First-principles data

We ran optB86b-vdW on an antiparallel bilayer of CdCl2 on SnSe2 in AbC AcB stacking (sites lettered from the bottom, anions in capitals, strained to a common lattice) (remark: not checked against measurements; sensitive to the choice of valence shells) and found that its perpendicular distance between facing atomic planes of neighbouring layers is 3.078 angstrom.